Calculated properties

Formula; Case; Functional; Remark; O 1s binding energy shift without final-state effects, relative to the O average in the defect-free film [eV]; O 1s binding energy shift in the initial-state approximation, relative to the same atom without the defect [eV]
low-density amorphous structure of InGaZnO4 at 4.75 grams per cubic centimetre; "O atom (bonded to 2 In and 1 Ga; 2.94 Å from the defect) at an O vacancy (charge 0; the missing O was bonded to 2 Ga and 1 Zn; nearest metals Zn at 1.3 Å, Ga at 1.6 Å, Ga at 1.7 Å, Ga at 3.5 Å and In at 3.8 Å)"; DFT-r2SCAN; "not checked against measurements; a learned potential made the glass; with the core hole its sign may differ"; 0.09; -0.05